{"formula": "SnGeS2Se2", "sg": "Pm", "xc": "vdW-DF-C09", "calculated band gap [eV]": 0.29}
{"formula": "V2CdO6(010) surface", "sg": "C2/m", "case": "thickness t = 3.6 Å", "xc": "DFT (PBEsol)", "E_vac − E_VBM [eV]": 7.41}
{"formula": "CdSnHg2Te2S2", "sg": "P4/mmm", "xc": "r2SCAN meta-GGA", "remark": "doubtful: it includes the strain energy of another functional's geometry", "E_mix (ref. CdSnHg2Te4 and CdSnHg2S4, both P4/mmm) [meV/atom]": 29.37}
{"formula": "CuAl(110) surface", "sg": "P4/mmm", "case": "thickness t = 5.9 Å", "xc": "DFT (PBE)", "D(E) averaged from about 0.2 eV below to about 0.2 eV above E_F [states/eV per atom]": 0.352}
{"formula": "Cd4TeSe2S", "sg": "P-42m", "xc": "DFT (PBEsol)", "volume per atom [Å3/atom]": 28.7}
{"formula": "Zn2CdMgO4", "sg": "Pm", "xc": "SevenNet-l3i5 (machine-learned potential)", "shear modulus (VRH average) [GPa]": 33.93, "isotropic Young's modulus in the Voigt–Reuss–Hill (VRH) scheme [GPa]": 92.60, "maximum zone-centre phonon frequency ω_max of the modelled cell [1/cm]": 530.4, "E_mix (ref. CdZnO2 and MgZnO2, both Pmc21) [meV/atom]": 18.29}
{"formula": "NbZrHfS6", "sg": "Cm", "xc": "PBE+D3(BJ)", "ΔH_f [eV atom⁻¹]": -1.48}
{"formula": "HfSSe", "sg": "Cm", "case": "2D slab, 2L", "xc": "PBE0@PBE", "calculated band gap [eV]": 2.07}